Q: What does r2SCAN give for a neutral Cu-site vacancy in Ag2CuAl2 (space group R3m) (35-atom cell, from the pure elements)?
A: The formation enthalpy is 0.8 eV.

Q: What does SevenNet-0 (machine-learned potential) give for the neutral Ti self-interstitial in TiVSn2S8 (space group C2/m) (24-atom cell, from the pure elements)?
A: The formation enthalpy is -2.3 eV.

Q: What does PBEsol give for a neutral C-site vacancy in Si4C (space group C2) (40-atom cell, Si-rich) (remark: doubtful: the cell isn't fully relaxed)?
A: The formation enthalpy is 2.2 eV.

Task: estimate the LDA result for a neutral Ta-site vacancy in ScTaRuIr (space group F-43m) (32-atom cell, from the pure elements) (remark: doubtful: it includes the strain energy of another functional's geometry).
Answer: formation enthalpy 1.4 eV

Task: estimate the r2SCAN result for a neutral Al vacancy in Sc3InAl2N6 (space group P-3m1) (48-atom cell, from the pure elements).
Answer: formation enthalpy 8.3 eV

Task: estimate the r2SCAN+SOC result for a neutral Hf-on-Nb antisite in Hf2Nb2CN3 (space group P4/mmm) (32-atom cell, from the pure elements) (remark: doubtful: it includes the strain energy of another functional's geometry).
Answer: formation enthalpy -1.5 eV

Task: estimate the PBEsol result for a neutral Sb-site vacancy (site 2 of 4) in InGa5Sb6 (space group R3) (24-atom cell, from the pure elements).
Answer: formation enthalpy 2.7 eV

Q: What does r2SCAN give for a neutral W-on-vanadium antisite defect in VW4CN4 (space group P3m1) (40-atom cell, from the pure elements)?
A: The formation enthalpy is 2.3 eV.

Q: What does PBEsol give for a neutral O vacancy (next to 1 Co and 1 Ge) in Sr2CoGe2O7 (space group P-421m) (48-atom cell, from the pure elements)?
A: The formation enthalpy is 3.2 eV.

Q: What does r2SCAN+D3(BJ)-ATM give for a neutral In-site vacancy in Ti2InS (space group R3m) (28-atom cell, from the pure elements)?
A: The formation enthalpy is 2.6 eV.

Task: estimate the PBEsol result for a neutral Sc-site vacancy in YScAsSe (space group R3m) (28-atom cell, from the pure elements).
Answer: formation enthalpy 3.2 eV

Task: estimate the HSE06 result for a neutral Ge vacancy in ScNbGe (space group I4/mmm) (30-atom cell, from the pure elements) (remark: doubtful: it includes the strain energy of another functional's geometry).
Answer: formation enthalpy 3.6 eV

Q: What does optB86b-vdW give for the neutral Mg self-interstitial in Ca2MgPt7P3 (space group I-4m2) (26-atom cell, from the pure elements) (remark: doubtful: it includes the strain energy of another functional's geometry)?
A: The formation enthalpy is -0.1 eV.

Task: estimate the PBEsol result for a neutral As vacancy (8-fold site) in Hf2GeAs3 (space group P-4m2) (24-atom cell, from the pure elements).
Answer: formation enthalpy 1.6 eV

Task: estimate the r2SCAN result for a neutral Ge interstitial in Ba9Ge4O (space group C2/m) (28-atom cell, from the pure elements).
Answer: formation enthalpy -0.1 eV

Task: estimate the MS1 result for a neutral As-site vacancy (next to 3 Ga and 1 In) in InGa3As3Sb (space group Pm) (32-atom cell, from the pure elements) (remark: doubtful: it includes the strain energy of another functional's geometry).
Answer: formation enthalpy 2.8 eV

Task: estimate the PET-OMat-S (machine-learned potential) result for a neutral Pd vacancy (site 1 of 2) in RuIrPd (space group P3m1) (54-atom cell, from the pure elements).
Answer: formation enthalpy 1.2 eV

Task: estimate the PET-MAD-S 1.6 (machine-learned potential) result for the neutral Al self-interstitial in Ga5AlSb6 (space group Pm) (24-atom cell, from the pure elements).
Answer: formation enthalpy 1.7 eV

Q: What does SevenNet-l3i5 (machine-learned potential) give for a neutral In-on-Ga antisite defect in ordered Hf2In0.5Ga0.5 (space group P4/mcc) (24-atom cell, from the pure elements)?
A: The formation enthalpy is 1.4 eV.

Q: What does r2SCAN give for a neutral Sn-site vacancy in BaMn2Sn2 (space group I4/mmm) (25-atom cell, from the pure elements) (remark: doubtful: it includes the strain energy of another functional's geometry)?
A: The formation enthalpy is 2.7 eV.

Q: What does PET-MAD-S 1.6 (machine-learned potential) give for a neutral C vacancy in HfZrCGe (space group P-6m2) (32-atom cell, from the pure elements)?
A: The formation enthalpy is 3.5 eV.

Task: estimate the rev-vdW-DF2 result for a neutral O interstitial in SrLaPt2P2 (space group P63/mmc) (36-atom cell, from the pure elements) (remark: doubtful: it includes the strain energy of another functional's geometry).
Answer: formation enthalpy -3.1 eV

Q: What does r2SCAN give for the neutral La self-interstitial in LaPd4Al (space group Cmmm) (36-atom cell, from the pure elements)?
A: The formation enthalpy is 2.1 eV.

Q: What does PET-MAD-S 1.6 (machine-learned potential) give for a neutral Sn-site vacancy (site 2 of 3) in La2Pd3InSn4 (space group P-4m2) (30-atom cell, from the pure elements)?
A: The formation enthalpy is 1.6 eV.